[PBE] CuMo3 in R-3m (remark: doubtful): mean Fermi speed = 4.185 10⁵ m/s
[PBE+D3(BJ)] TiS2 in P-3m1, +1.5% biaxial strain in the (0001) plane: mean Fermi speed = 3.004 10⁵ m/s, strain energy = 3.732 meV/atom, average in-plane stress (σ_xx + σ_yy)/2 (tensile > 0) = 2.445 GPa
[SCAN] fcc Ag: mean Fermi speed = 14.67 10⁵ m/s
[PBE+SOC] HfMoN2 in #164: mean Fermi speed = 3.538 10⁵ m/s
[PBE+rVV10L] TaN in #194, lattice fixed to that of ZrN (remark: doubtful): mean Fermi speed = 4.921 10⁵ m/s
[rVV10] Sn2AsBr in Amm2, at 1.5 GPa: mean Fermi speed = 4.208 10⁵ m/s
[LDA] Li2InSn in #225, under 6 GPa (remark: doubtful): mean Fermi speed = 11.83 10⁵ m/s
[LDA] Ag3As in #25 (remark: doubtful): mean Fermi speed = 7.729 10⁵ m/s
[PBEsol] ordered W0.5Mo0.5N in #156, (10-10) in-plane biaxial strain of +3% (remark: doubtful: the k-mesh, or the interpolation on it, may be too coarse): mean Fermi speed = 3.612 10⁵ m/s
[LDA] AgIn in #166, (0001) in-plane biaxial strain of +3% (remark: doubtful): mean Fermi speed = 11.22 10⁵ m/s, strain energy = 10.21 meV/atom
[PBE] ω-Ta: mean Fermi speed = 4.416 10⁵ m/s
[PBEsol] InGaNSb in P3m1 (remark: doubtful): mean Fermi speed = 4.415 10⁵ m/s